Simulation summary

Formula	Case	Method	Remark	Log10 of the net rate per site in s⁻¹, ignoring competing reactions (150 °C)	Log10 of the net rate per site in s⁻¹, ignoring competing reactions (250 °C)	Log10 of the net rate per site in s⁻¹, ignoring competing reactions (350 °C)	Log10 of the net rate per site in s⁻¹, ignoring competing reactions (450 °C)
dried amorphous SiO2, with strained, exposed Si and 1.4 free OH per nm²	reaction O-H* + PCl3 → O-PCl2* + HCl, 1.45 nm² cell, gas at 10 Pa	transition-state theory on optB88-vdW//r2SCAN+rVV10	r2SCAN+rVV10 missed its lab check on sticking probabilities; one patch of a glass that a learned potential made; the slab has a lower form; with estimated vibrations	-7.8	-6.4	-5.5	-4.7